- Cmcm La3TaO7(110) on P63mc PbI2(0001) [4H polytype]: r²SCAN+rVV10 with HSE06 band edges ΔE_v (La3TaO7 relative to PbI2) -0.149 eV, ΔE_c (La3TaO7 relative to PbI2) 2.58 eV
- F-43m HfPdSn(100) on I41/amd ZrSiO4(100): r²SCAN+rVV10 with HSE06 band edges ΔE_v (HfPdSn relative to ZrSiO4) 4.65 eV, ΔE_c (HfPdSn relative to ZrSiO4) -1.26 eV
- trigonal SiO2(10-10) with a LaBO3(100) overlayer: r²SCAN+rVV10 shortest nearest-neighbor distance across the interface 1.63 Å
- GaAs(110) with a HoAuSn(110) overlayer: r²SCAN+rVV10 separation work 1.31 J/m², shortest nearest-neighbor distance across the interface 2.56 Å, interface dipole -0.769 eV
- Cu3Au(111) bonded to La-terminated La2SiO5(010): r²SCAN+rVV10 with HSE06 band edges n-type barrier height 2.55 eV
- Ir(110)/Sc2S3(001) contact: r²SCAN+rVV10 with HSE06 band edges (remark: this method failed a lab check: a barrier's change between two metals on one substrate) n-type barrier height 0.246 eV, p-type barrier height 1.69 eV
- Nd2O2Se(0001) with a WSe2(0001) overlayer: r²SCAN+rVV10 separation work 0.360 J/m², shortest nearest-neighbor distance across the interface 3.23 Å, interface dipole 0.0355 eV
- NiAl(110) bonded to TaN-terminated Ta2N(11−21): r²SCAN+rVV10 ideal work of separation (W_sep) 3.49 J/m², work of adhesion (capped at twice the metal surface energy) 3.49 J/m², interface spacing 2.14 Å
- Pa-3 FeS2(100) on Fm-3m MgS(100): r²SCAN+rVV10 with HSE06 band edges ΔE_v (FeS2 relative to MgS) 0.239 eV, ΔE_c (FeS2 relative to MgS) -1.36 eV
- CaAgSi2 (space group Cmcm): DFT-r2SCAN average volume per atom 19.6 Å^3/atom
- tetragonal BaTiO3(210) with a RbNdS2(10-14) overlayer: r²SCAN+rVV10 with HSE06 band edges (remark: 4f levels left out) ΔE_v (RbNdS2 relative to BaTiO3) 1.06 eV, ΔE_c (RbNdS2 relative to BaTiO3) 0.854 eV
- InAlN (In content 12.5%)/AlGaN (Al content 75%) heterojunction, (0001) orientation, at the in-plane lattice constant of GaN: HSE06 with spin–orbit coupling ΔE_c (Al0.75Ga0.25N relative to In0.125Al0.875N) 0.246 eV, calculated E_g(In0.125Al0.875N) 4.34 eV, calculated E_g(Al0.75Ga0.25N) 4.54 eV
- AgInSe2(101) with a PdS(100) overlayer: r²SCAN+rVV10 separation work 0.750 J/m², shortest nearest-neighbor distance across the interface 2.31 Å, interface dipole 0.00107 eV
- monolayer PbO stacked on monolayer PtTe2: r²SCAN+rVV10 interlayer binding energy 13.0 meV/Å^2, interlayer separation 3.71 Å, interface dipole -0.329 eV
- P4mm PbTiO3(100) on I4/mmm KrF2(112), fit 2: r²SCAN+rVV10 with HSE06 band edges ΔE_v (PbTiO3 relative to KrF2) 1.07 eV, ΔE_c (PbTiO3 relative to KrF2) -0.721 eV
- cubic ZnS(110) with a CsAuCl3(112) overlayer: r²SCAN+rVV10 separation work 0.345 J/m², shortest nearest-neighbor distance across the interface 2.49 Å, interface dipole -0.711 eV
- CuGaSe2(110) with a ScAuSn(110) overlayer: r²SCAN+rVV10 with HSE06 band edges ΔE_v (ScAuSn relative to CuGaSe2) 0.990 eV, ΔE_c (ScAuSn relative to CuGaSe2) -0.219 eV
- hexagonal BN(0001) with a SiO2(110) [I-42d] overlayer, fit 2: r²SCAN+rVV10 separation work 0.554 J/m², shortest nearest-neighbor distance across the interface 1.54 Å, interface dipole 1.69 eV
- Y3Al5O12(110) with an AgGaS2(101) overlayer: r²SCAN+rVV10 shortest nearest-neighbor distance across the interface 1.82 Å
- ZnSTe (Te content 12.5%)/ZnSTe (Te content 43.75%) heterojunction, (001) orientation, at the in-plane lattice constant of GaAs: HSE06 with spin–orbit coupling ΔE_c (ZnS0.5625Te0.4375 relative to ZnS0.875Te0.125) 0.231 eV, ΔE_v (ZnS0.875Te0.125 relative to ZnS0.5625Te0.4375) -0.470 eV, calculated E_g(ZnS0.875Te0.125) 2.44 eV, calculated E_g(ZnS0.5625Te0.4375) 2.20 eV
- GaN with an a-Lu0.9Ti0.1O1.55 overlayer: DFT-r2SCAN (remark: a learned potential made the glass) gate insulator density ρ_ins 8.70 g/cm³, ε_∞ of the gate dielectric 3.78
- Rh2O3(100) with a Bi2SiO5(100) overlayer: r²SCAN+rVV10 separation work 2.41 J/m², shortest nearest-neighbor distance across the interface 2.03 Å, interface dipole -1.28 eV
- hexagonal CdS(11-20) with a CaZnF4(112) overlayer: r²SCAN+rVV10 with HSE06 band edges ΔE_v (CaZnF4 relative to CdS) -3.35 eV, ΔE_c (CaZnF4 relative to CdS) 2.29 eV
- InSe(0001) [P6_3/mmc] with a Fe3Si(111) overlayer: r²SCAN+rVV10 (remark: this method failed a lab check: work of separation) separation work 1.88 J/m²